{"compound": "Hf0.5Zr0.5O2/SiO2 on Si(001)", "system": "Zr atom (bonded to 7 O at 2.03 to 2.36 Å; 3.0 Å into the amorphous Hf0.5Zr0.5O2 from the SiO2/Hf0.5Zr0.5O2 interface nearest the channel's lower face) in a stack", "method": "PBEsol ΔSCF on HSE06 geometries", "remark": "atoms' shifts narrowly missed their lab check; one small model of the interface; a final state kept from drawing electrons into an empty level", "Zr 3d core-level shift with respect to the mean binding energy in the a-Hf0.5Zr0.5O2 interior [eV]": 0.25, "initial-state Zr 3d CLS (vs. a-Hf0.5Zr0.5O2 interior average) [eV]": 0.32, "screening contribution to the Zr 3d binding energy shift relative to the average in the amorphous Hf0.5Zr0.5O2 interior [eV]": -0.07}
{"compound": "WCl5(a) + AlH2(a) → WCl4(a) + AlH2Cl(a) on a W(110) surface", "method": "rev-vdW-DF2", "remark": "this method missed its lab check; the barrier may be far too high, as the path may not begin at the reactant's lowest pose; only an estimate, as no saddle converged", "transition-state energy relative to the separately adsorbed reactants [eV]": 0.67}
{"compound": "a parallel bilayer of WSe2 in AbA BcB stacking", "system": "at +2% biaxial strain, sites lettered from the bottom, anions in capitals", "method": "HSE06 on r²SCAN+rVV10 geometries", "remark": "not checked against measurements", "K-point splitting of the top two valence bands [meV]": 57, "difference in mean electrostatic potential at the atomic sites (upper layer minus lower) [mV]": -50.1}
{"compound": "α-quartz silica", "space_group": "P3221, #154", "system": "complex formed by C replacing Si and a Na interstitial, charge +1, C1 symmetry, local vibrational mode: the 4th highest of 5, in a phonon gap", "method": "r²SCAN", "fractional contribution of the defect's carbon atom to the kinetic energy of the mode": 0.30, "normalized kinetic energy distribution (KED) weight in the mode for a neighboring O atom 1.37 Å away from the defect's C": 0.17, "normalized kinetic energy distribution (KED) weight in the mode for a neighboring O atom 1.42 Å away from the defect's C": 0.16, "fractional contribution to the mode kinetic energy from an O atom in the neighbourhood of the defect": 0.08, "fractional contribution to the mode kinetic energy from a Si atom in the neighbourhood of the defect": 0.06, "normalized kinetic energy distribution (KED) weight in the mode for a neighboring O atom 1.41 Å away from the defect's C": 0.04}
{"compound": "gas-phase dissociative ionization e⁻ + Ti(MeCp)I3 → Ti(MeCp)I2⁺ + I + 2 e⁻", "method": "B2GP-PLYP-D3(BJ)//ωB97X-D3(BJ)", "remark": "not checked against measurements", "thermodynamic threshold energy at 0 K [eV]": 9.75}
{"compound": "Ga-doped polar orthorhombic Hf0.5Zr0.5O2 (Pca2₁) with Ga on 12.5% of cation sites and charge-compensating vacancies on 3.12% of O sites", "system": "one Hf14Zr14Ga4O62 quasi-random supercell as a single-domain (001) film, equibiaxial strain of 0%, Voigt axes set with 1 on the long axis and 3 on the polarization vector counted from the fluorite structure", "method": "r²SCAN", "remark": "not checked against measurements; the polar phase is strongly distorted", "piezoelectric coefficient e33 [C m⁻²]": -1.24, "piezoelectric coefficient e31 [C m⁻²]": -1.59, "piezoelectric coefficient e32 [C m⁻²]": -1.47, "piezoelectric coefficient e15 [C m⁻²]": -0.20, "piezoelectric coefficient e24 [C m⁻²]": 0.54}
{"compound": "amorphous Si3N4 surface with 4.3 NH2 nm⁻² and 4.3 NH nm⁻²", "system": "reaction [C2H3O2]* + Hf(NO3)4 → NO3* + [C2H3O2]Hf(NO3)3 at a full inhibitor layer of acetic acid (bound by AcOH + NH2* → C2H3O2* + NH3; 4.3 per nm²), 10 Pa gas pressure, 1.16 nm² cell", "method": "transition-state theory on HSE06-D3(BJ)//r²SCAN+rVV10", "remark": "not checked against measurements; from a constrained structure, not a true saddle; its edge-sharing tetrahedra may be unusually reactive; one patch of a glass that a learned potential made; the slab has a lower form; with estimated vibrations", "log10(net TOF / s⁻¹) at 150 °C, without competing reactions": -25.6, "log10(net TOF / s⁻¹) at 250 °C, without competing reactions": -21.4, "log10(net TOF / s⁻¹) at 350 °C, without competing reactions": -18.5}
{"compound": "an adlayer of CHC on Al-terminated RuAl(100)", "system": "1.07 nm² cell", "method": "rev-vdW-DF2", "work function at a coverage of 5.6 per nm² [eV]": 3.71, "average QTAIM (Bader) charge per adsorbate at 5.6 nm⁻² [e]": -1.79, "work function at a coverage of 7.4 per nm² [eV]": 3.71, "average QTAIM (Bader) charge per adsorbate at 7.4 nm⁻² [e]": -1.79, "work function at a coverage of 8.4 per nm² [eV]": 3.25, "average QTAIM (Bader) charge per adsorbate at 8.4 nm⁻² [e]": -1.64}